First-principles data

Compound; Space group; System; Theory; Calculated minimum direct band gap [eV]
In6AsP5; P31m, No. 157; +1.5% shear strain between [11-20] and [1-100]; r2SCANh; 1.411
SnTiBa2S6; P4mm, No. 99; -; MGGAC; 0.634
AlGa4PAs4; R3m; -; GGA-PBEsol; 0.796
CdSnMg2Se4; C2/m, No. 12; -0.75% biaxial strain in the (010) plane; GW (G0W0@PBEsol); 2.082
ordered PbS0.25Se0.75; Cmmm, No. 65; -; revPBE0; 1.444
CdPb4Te5; C2/m, No. 12; -; GGA-PBEsol; 0.849
Co4P4Se3S; R3, No. 146; on the lattice of Rh4P4Se3S; evGW0@PBEsol; 1.475
WCl6; P-31m, No. 162; -; GW (G0W0@HSE06); 3.530